Calculated properties

- Co2 Pu1 (Fd-3m, no. 227): GGA-PBEsol (remark: doubtful: the cell is unstable against strain in DFT) longitudinal speed of sound in a polycrystal 3.644 km/s, transverse speed of sound in a polycrystal 1.797 km/s, elastic Debye temperature 250.4 K
- Ag1 Co1 Cu1 Ru1 (Pmm2, no. 25): GGA-PBEsol density of states within about 0.2 eV of the Fermi level 1.072 states/eV per atom, mean Fermi velocity 2.886 10⁵ m/s, spin polarisation near the Fermi level -41.55 %, shear modulus (Hill average) 60.04 GPa, Young's modulus (Hill average) 163.4 GPa, largest spin moment on one atom 1.559 μB